compound & space group & functional & remark & heat of formation [eV atom⁻¹] \\
\hline
GeSiTa & C2/m & r2SCAN & - & -0.24 \\
F₆Rb₃Rh & R3̄ & PBEsol & - & -2.36 \\
MoNbTa & I4/mmm & HSE06 & - & -0.07 \\
Ti3RuCd2 & P4/mmm & LDA & - & -0.23 \\
GaS₄ScSr & P4/nbm & r2SCAN+D3(BJ)-ATM+SOC & - & -1.73 \\
ordered GaP₀.₂₅As₀.₅Sb₀.₂₅ & I4̄2m & WC & - & -0.28 \\
ordered Pd₅Zn₀.₅Hg₀.₅ & C2/m & PBEsol & - & -0.17 \\
InGaS2 & R3m & r2SCAN+D4 & doubtful: it includes the strain energy of another functional's geometry & -0.75 \\
COTi₈ & Fm3̄m & SCAN & - & -0.81 \\
ordered HfS₀.₂₅Se₁.₇₅ & P3m1 & optB86b-vdW & doubtful: it includes the strain energy of another functional's geometry & -1.40 \\
ordered Ga₂Te₂.₅Se₀.₅ & Cm & vdW-DF2 & - & -0.25 \\
CoLa₂NiO₆ & R3̄ & HSE06 & - & -2.44 \\
MoPt₃Ru₃Ta & P6̄m2 & r2SCAN+D3(BJ) & - & -0.38 \\
Br₆KNaTe & P312 & rMS-RPBEl & - & -0.98 \\
Cu₂Ru₃W & P4/mmm & PET-OMAD-S (machine-learned potential) & - & 0.29 \\
LaSbScTe & R3m & MS1 & - & -1.31 \\
CdSSnTe & Pmm2 & PBEsol+D3(BJ) & doubtful: it includes the strain energy of another functional's geometry & -0.35 \\
TaRuAs & F-43m & RPA@r2SCAN & - & -0.47 \\
Au₂CaIn & Fm3̄m & r2SCAN & - & -0.64 \\
CNRu₂W₂ & Imm2 & HSE06 & doubtful: it includes the strain energy of another functional's geometry & 0.20 \\
AgAu₂CuIn₂ & P4̄m2 & PET-OMat-S (machine-learned potential) & - & -0.06 \\
Cd₅S₄Te₂Zn & P3m1 & LDA & doubtful: it includes the strain energy of another functional's geometry & -0.52 \\
NNbO₂Sr & I4cm & HSE06 & - & -2.36 \\
Cu2HfSTe2 & C2/m & AM05 & doubtful: it includes the strain energy of another functional's geometry & -0.60 \\